Q: What does HSE03 give for MoNiAl2 in No. 225 (+3% biaxial strain in the (001) plane, other dimensions held) (remark: without LO-TO splitting)?
A: The top optical phonon is 299 cm⁻¹.